Relaxed structures from a DFT study of Mn on Ga's site next to O on N's site in GaN (P63mc)

They can include metastable forms, forms that only their symmetry keeps from distorting, and reference structures, such as a clean host or a free molecule. Many lattices were held, and may come from another functional. Learned potentials proposed many of the starting structures, and made any amorphous part.

A supercell with the defect (77 Ga, 1 Mn, 77 N and 1 O atoms, charge +1, net moment 4 μB), relaxed in HSE06:
156
Lattice="11.1438 -2.7574 5.1846 -1.592 -8.2721 10.3692 6.3679 -5.5148 -10.3692" pbc="T T T"
N 7.963 -6.443 -8.411
Ga 6.372 -7.356 -7.774
N 4.787 -4.59 -5.853
N 6.366 -7.353 -5.825
N 9.55 -7.356 -5.822
N 12.731 -7.359 -5.83
Ga 6.367 -9.19 -5.179
Ga 4.778 -6.429 -5.191
Ga 7.959 -6.434 -5.188
Ga 11.131 -6.433 -5.183
N 15.923 -9.181 -3.252
N 6.362 -9.193 -3.22
N 9.548 -9.194 -3.228
N 12.736 -9.191 -3.233
N 4.776 -6.431 -3.238
N 7.961 -6.433 -3.235
N 11.147 -6.435 -3.232
N 3.188 -3.681 -3.24
N 6.369 -3.677 -3.238
Ga 4.765 -10.089 -2.586
Ga 7.958 -10.111 -2.586
Ga 11.14 -10.111 -2.592
Ga 14.322 -10.109 -2.593
Ga 9.551 -7.354 -2.594
Ga 12.734 -7.357 -2.594
Ga 6.368 -7.347 -2.594
Ga 15.927 -7.349 -2.616
Ga 4.778 -4.596 -2.595
Ga 7.96 -4.596 -2.596
N 6.403 -12.921 -0.606
N 7.952 -10.115 -0.633
N 11.144 -10.109 -0.639
N 14.331 -10.105 -0.644
N 4.747 -10.049 -0.611
N 9.553 -7.354 -0.64
N 12.742 -7.352 -0.645
N 3.172 -7.331 -0.641
N 6.371 -7.342 -0.641
N 4.78 -4.598 -0.642
N 7.961 -4.594 -0.64
N 11.145 -4.597 -0.638
N 3.194 -1.857 -0.642
Ga 7.985 -11.952 0.01
Mn 4.872 -11.892 -0.024
Ga 11.148 -11.946 -0.002
Ga 14.329 -11.943 -0.003
Ga 6.377 -9.168 0.008
Ga 9.552 -9.191 -0.001
Ga 12.736 -9.19 -0.004
Ga 4.776 -6.431 0
Ga 7.964 -6.431 -0.003
Ga 11.146 -6.438 -0.005
Ga 14.333 -6.435 -0.008
Ga 3.19 -3.688 0
Ga 6.368 -3.678 -0.005
Ga 9.552 -3.684 -0.012
Ga 1.61 -0.958 0.012
N 4.806 -11.934 1.901
N 12.734 -9.189 1.949
N 9.549 -14.707 1.953
N 7.972 -11.947 1.958
N 11.145 -11.946 1.954
N 14.324 -11.942 1.955
N 3.179 -9.182 1.958
N 6.376 -9.183 1.957
N 9.552 -9.19 1.953
N 1.586 -6.431 1.958
N 4.775 -6.435 1.954
N 7.961 -6.435 1.952
N 11.144 -6.436 1.95
N 3.182 -3.681 1.955
N 6.365 -3.678 1.952
N 9.55 -3.684 1.96
Ga 6.394 -12.877 2.584
Ga 9.559 -12.869 2.594
Ga 12.733 -12.856 2.584
Ga 4.781 -10.083 2.583
Ga 7.965 -10.107 2.596
Ga 11.143 -10.106 2.59
Ga 14.325 -10.099 2.59
Ga 9.552 -7.355 2.59
Ga 12.738 -7.353 2.587
Ga 3.18 -7.342 2.599
Ga 6.368 -7.347 2.594
Ga 1.589 -4.595 2.597
Ga 4.772 -4.599 2.592
Ga 7.949 -4.604 2.584
Ga 11.15 -4.605 2.583
Ga 3.188 -1.847 2.596
Ga 6.354 -1.844 2.583
O 14.241 -15.673 4.5
N 6.368 -12.866 4.534
N 9.553 -12.87 4.548
N 12.74 -12.871 4.541
N 1.593 -10.112 4.542
N 4.777 -10.112 4.533
N 7.96 -10.11 4.548
N 11.143 -10.109 4.546
N 6.365 -7.353 4.548
N 9.549 -7.352 4.546
N 12.732 -7.345 4.543
N 4.772 -4.597 4.546
N 7.951 -4.596 4.541
N 11.14 -4.587 4.54
N 3.181 -7.351 4.551
N 1.588 -4.596 4.553
Ga 12.664 -14.674 5.191
Ga 4.781 -11.946 5.18
Ga 7.96 -11.946 5.184
Ga 11.135 -11.94 5.186
Ga 14.304 -11.91 5.196
Ga 3.185 -9.191 5.181
Ga 6.369 -9.192 5.184
Ga 9.55 -9.191 5.188
Ga 12.727 -9.179 5.187
Ga 1.59 -6.434 5.192
Ga 4.773 -6.434 5.187
Ga 7.955 -6.445 5.187
Ga 11.141 -6.442 5.185
Ga 9.542 -3.751 5.192
Ga 3.18 -3.679 5.188
Ga 6.356 -3.683 5.186
N 12.747 -14.707 7.117
N 7.96 -11.948 7.14
N 11.145 -11.949 7.139
N 3.185 -9.193 7.135
N 6.369 -9.191 7.14
N 9.551 -9.191 7.144
N 4.776 -6.433 7.14
N 7.962 -6.43 7.14
N 11.14 -6.432 7.139
N 1.585 -6.438 7.152
Ga 9.551 -12.869 7.775
Ga 12.736 -12.86 7.778
Ga 1.599 -10.119 7.773
Ga 4.776 -10.111 7.773
Ga 7.96 -10.11 7.78
Ga 11.142 -10.108 7.783
Ga 0.01 -7.372 7.784
Ga 3.187 -7.356 7.777
Ga 6.367 -7.351 7.776
Ga 9.551 -7.355 7.782
N 4.777 -10.112 9.73
N 7.962 -10.109 9.746
N 11.141 -10.11 9.743
N 3.195 -7.357 9.73
N 6.372 -7.35 9.732
N 9.552 -7.355 9.742
Ga 11.145 -11.952 10.368
Ga 3.185 -9.195 10.366
Ga 6.362 -9.186 10.357
Ga 9.555 -9.189 10.377
N 11.145 -11.955 12.326
N 6.359 -9.188 12.329
N 9.544 -9.194 12.371
Ga 7.937 -10.123 12.872
